P63/mmc Lu(0001) on P-3m1 Ac2O3(0001); r2SCAN+rVV10 (remark: this method failed a lab check: work of separation); work of separation: 1.54 J/m^2
BN(110) [F-43m]/Sr3SiO5(101) [P4/ncc] stack; r2SCAN+rVV10; work of separation: 1.45 J/m^2; smallest cross-interface atomic separation: 1.41 Å; interface dipole barrier: 2.17 eV
monolayer LaOCl stacked on monolayer PbI2; r2SCAN+rVV10 with HSE06 band edges; conduction band offset Ec(LaOCl) − Ec(PbI2): 2.10 eV
SrZn2As2(0001) [P-3m1]/WSe2(0001) [P63/mmc] heterostructure; r2SCAN+rVV10 with HSE06 band edges; valence band offset Ev(SrZn2As2) − Ev(WSe2): 0.588 eV; conduction band offset Ec(SrZn2As2) − Ec(WSe2): 0.260 eV
TiO2(101) [I41/amd]/FeP2(001) [Pnnm] stack, lattice match 2; r2SCAN+rVV10; work of separation: 1.09 J/m^2; smallest cross-interface atomic separation: 1.66 Å; interface dipole barrier: 0.213 eV
Ag(001) on YOF(0001) (rhombohedral oxyfluoride structure); r2SCAN+rVV10 with HSE06 band edges; n-type Schottky barrier height: 2.90 eV
amorphous SiO2/HfO2 interface modified by an oxide layer of 75 at.% Sr and 25 at.% Na on a cation basis; DFT (r2SCAN) (remark: a learned potential made the glass); threshold-voltage change (ΔVTH): -1.18 V; thickness gain: 2.31 Å; excess energy per cation over the crystalline oxide: -1.15 eV
SiC(110) [F-43m]/ZnGeP2(110) [I-42d] stack; r2SCAN+rVV10; work of separation: 2.32 J/m^2; smallest cross-interface atomic separation: 1.89 Å; interface dipole barrier: 0.0618 eV
SbZr (#198); DFT (r2SCAN); K0: 110 GPa
Er3Si5/InGaAs2(001) Schottky junction; DFT (r2SCAN); specific interface energy γi: 0.0594 J/m^2
stack of two ScAgP2S6 monolayers; r2SCAN+rVV10; interlayer normal stiffness: 41.0 GPa/nm; tangential stiffness: 14.5 GPa/nm; z_min(upper-layer nuclei) − z_max(lower-layer nuclei): 3.14 Å
monolayer CF stacked on monolayer CdPSe3; r2SCAN+rVV10 with HSE06 band edges; conduction band offset Ec(CF) − Ec(CdPSe3): -0.267 eV
YH2(111) [Fm-3m]/BN(110) [F-43m] stack; r2SCAN+rVV10; smallest cross-interface atomic separation: 1.28 Å; interface dipole barrier: -1.72 eV
Sb3Ru/HfO2 stack; DFT (r2SCAN) (remark: a learned potential made the glass; this method failed a lab check: effective work function on HfO₂); effective work function of the metal on the dielectric: 4.84 eV
CaTe(100) [Fm-3m]/MgO(100) [Fm-3m] heterostructure; r2SCAN+rVV10 with HSE06 band edges; valence band offset Ev(CaTe) − Ev(MgO): 2.18 eV; conduction band offset Ec(CaTe) − Ec(MgO): -2.49 eV
NbN(10-10) [P-6m2]/TiB2(10-11) [P6/mmm] stack; r2SCAN+rVV10; work of separation: 2.64 J/m^2; smallest cross-interface atomic separation: 1.51 Å; work function of NbN minus that of TiB2: 0.901 eV
ScAlN2(010) [Pmc21] [wurtzite (10-10)]/HfZrO4(001) [P21] [ferroelectric hafnia (100)] heterostructure; r2SCAN+rVV10 with HSE06 band edges; valence band offset Ev(ScAlN2) − Ev(HfZrO4): 2.00 eV; conduction band offset Ec(ScAlN2) − Ec(HfZrO4): 0.491 eV
ThOTe(001) [P4/nmm]/SnO2(110) [P42/mnm] heterostructure; r2SCAN+rVV10 with HSE06 band edges; valence band offset Ev(ThOTe) − Ev(SnO2): 2.86 eV; conduction band offset Ec(ThOTe) − Ec(SnO2): 0.551 eV
Co(10-10)/ZrNCl monolayer; r2SCAN+rVV10 with HSE06 band edges (remark: this method failed a lab check: a barrier's change between two contacts, against spectra); n-type Schottky barrier height: 0.137 eV; p-type Schottky barrier height: 2.74 eV
LaOF(101) [P4/nmm]/AgAlSe2(101) [I-42d] stack, lattice match 2; r2SCAN+rVV10; work of separation: 0.709 J/m^2; smallest cross-interface atomic separation: 1.72 Å; interface dipole barrier: -1.17 eV
ScAs(100) [Fm-3m]/Sr2TiO4(001) [I4/mmm] stack, lattice match 2; r2SCAN+rVV10 (remark: this method failed a lab check: work of separation); work of separation: 0.785 J/m^2
SrS2(001) [I4/mcm]/CuInSe2(110) [I-42d] heterostructure; r2SCAN+rVV10 with HSE06 band edges; valence band offset Ev(SrS2) − Ev(CuInSe2): 0.0261 eV; conduction band offset Ec(SrS2) − Ec(CuInSe2): 1.66 eV
BaTa2Nb2O6 (P4/mmm); DFT (r2SCAN); rigidity modulus: 131 GPa; modulus of elasticity: 328 GPa
FeAl6(100) [Cmcm]/YNiSb(110) [F-43m] stack; r2SCAN+rVV10; smallest cross-interface atomic separation: 2.38 Å; interface dipole barrier: 0.305 eV
Ni3FeSe4 (P-43m); DFT (r2SCAN); mean atomic volume: 19.4 Å³ per atom
Nb(110) [Im-3m] on top of Y2GeO5(20-1) [C2/c]; r2SCAN+rVV10 with HSE06 band edges (remark: this method failed a lab check: a barrier's change between two metals on one substrate); n-type Schottky barrier height: 1.58 eV; p-type Schottky barrier height: 4.28 eV
Tl3Ti/HfO2 stack; r2SCAN with HSE06 band edges (remark: a learned potential made the glass; doubtful); p-type Schottky barrier height: 4.18 eV
YxBi1−xScO3 (x = 0.5)/AgNbO3, strained to SrTiO3 (001); a dielectric-dependent hybrid + SOC; valence band offset Ev(Y0.5Bi0.5ScO3) − Ev(AgNbO3): 0.177 eV; calculated band gap of Y0.5Bi0.5ScO3: 4.16 eV; calculated band gap of AgNbO3: 2.18 eV
NiO(100) [Fm-3m]/InGaAs2(001) [P-4m2] [zincblende (100)] heterostructure; r2SCAN+rVV10 with HSE06 band edges; valence band offset Ev(NiO) − Ev(InGaAs2): -1.93 eV; conduction band offset Ec(NiO) − Ec(InGaAs2): 2.13 eV
PtSe2(0001) [P-3m1]/Ta2O5(110) [C2/c] stack, lattice match 3; r2SCAN+rVV10 (remark: this method failed a lab check: work of separation); work of separation: 0.469 J/m^2
F-43m AlAs(110) on F-43m DyNiSb(110); r2SCAN+rVV10; work of separation: 1.38 J/m^2; smallest cross-interface atomic separation: 2.37 Å; interface dipole barrier: 0.960 eV
chalcopyrite MgSiAs2 (I-42d), (110) surface; r2SCAN+rVV10; surface energy per unit area: 0.85 J/m^2